Simulation summary

r2SCAN+U run on Ag4Cu3F10 (space group Immm) finished: shear modulus = 10 GPa, Young's modulus = 29 GPa
HSE06 hybrid DFT run on Ba4Mn2TaSbO11F (space group Cm) finished: computed least direct gap = 1.46 eV
r2SCAN meta-GGA run on Mg4O5V (space group I4/mmm) finished: largest atomic moment = 2.12 μB, magnetisation = 0.00 T, lead of parallel spins over the best other order = -262 meV per magnetic atom
r2SCAN meta-GGA run on Ni2Pd3 (space group P4132) finished: volume = 13.4 Å³ per atom